{"formula": "low-density a-InGaZnO₄ (ρ = 5.53 g/cm³)", "case": "In atom (neighbours O at 2.13, 2.17, 2.17, 2.21 and 2.35 Å; nearest metal Zn at 3.06 Å; 2.86 Å from the defect) at interstitial H (charge +1; as a hydroxyl; nearest metals In at 2.6 Å, In at 2.6 Å, In at 2.7 Å, Ga at 2.8 Å and Ga at 2.8 Å)", "xc": "LAK ΔSCF on r2SCAN geometries", "remark": "not checked against measurements; a learned potential made the glass; includes a lasting rearrangement of the glass; without the cell's charged background, about 0.2 eV higher per unit of positive charge", "ΔBE(In 3d) relative to the In mean in the defect-free film [eV]": 0.72}